Calculated properties

r²SCAN run on Sr2PtRuO6 (space group C2/m) finished: plasma frequency = 0.63 eV, root mean square (RMS) electron velocity on the Fermi surface = 1.48 ×10⁵ m/s, λ × ρ_0 = 225 ×10⁻¹⁶ Ω m², smallest intraband plasma frequency = 0.17 eV, plasma frequency along the direction where it is highest = 0.77 eV, electrical resistivity times electron mean free path (ρ·λ) for transport along the best axis = 128 ×10⁻¹⁶ Ω m²
r²SCAN run on Hf6MoAl (space group I4/mmm) finished: plasma frequency = 2.89 eV, root mean square (RMS) electron velocity on the Fermi surface = 2.95 ×10⁵ m/s, λ × ρ_0 = 19.1 ×10⁻¹⁶ Ω m², smallest intraband plasma frequency = 2.49 eV, plasma frequency along the direction where it is highest = 3.08 eV, electrical resistivity times electron mean free path (ρ·λ) for transport along the best axis = 16.9 ×10⁻¹⁶ Ω m²